Computed values

RuPdPtO6 in P312, no. 149 / optB88-vdW / ΔH_f: -0.76 eV per atom
Mg5HgO6 in C2/m, no. 12 / RPA@r²SCAN / ΔH_f: -2.51 eV per atom
Nb8Mn5Fe3 in Pm-3m, no. 221 / HSE06 hybrid DFT (remark: doubtful: it includes the strain energy of another functional's geometry) / ΔH_f: 0.42 eV per atom
Rh3GeBi2 in Cmc21 / r²SCAN+SOC (remark: doubtful: it includes the strain energy of another functional's geometry) / ΔH_f: -0.26 eV per atom
K3RbCd2Cl4Br4 in Amm2, no. 38 / MS1 / ΔH_f: -1.60 eV per atom
Cu2SiS3 in Fdd2, no. 43 / WC (remark: doubtful: it includes the strain energy of another functional's geometry) / ΔH_f: -0.51 eV per atom
WSe3 in Cmcm / rVV10 / ΔH_f: 0.07 eV per atom
Au6Ag5Cu in Immm, no. 71 / DFT-LDA (remark: doubtful: it includes the strain energy of another functional's geometry) / ΔH_f: -0.01 eV per atom
GaSiGe2C3N in Pm / PET-OMAD-S (machine-learned potential) / ΔH_f: 0.00 eV per atom
Zr2Fe2Cu in C2/c, no. 15 / DFT-LDA (remark: doubtful: it includes the strain energy of another functional's geometry) / ΔH_f: -0.16 eV per atom
Ba2H3I in P-3m1, no. 164 / HSE06 hybrid DFT / ΔH_f: -1.01 eV per atom
Sn6Te4Se in C2, no. 5 / MS0 (remark: doubtful: it includes the strain energy of another functional's geometry) / ΔH_f: -0.11 eV per atom
GeSeTe in P3m1, no. 156 / DFT-LDA / ΔH_f: -0.05 eV per atom
AlGaIn6N6As2 in Cm, no. 8 / HSE06 hybrid DFT (remark: doubtful: it includes the strain energy of another functional's geometry) / ΔH_f: -0.06 eV per atom
Ag3AuIn8 in P422, no. 89 / DFT (PBEsol) / ΔH_f: -0.09 eV per atom
Y6SbP2S3 in C2/m, no. 12 / AM05 (remark: doubtful: it includes the strain energy of another functional's geometry) / ΔH_f: -1.83 eV per atom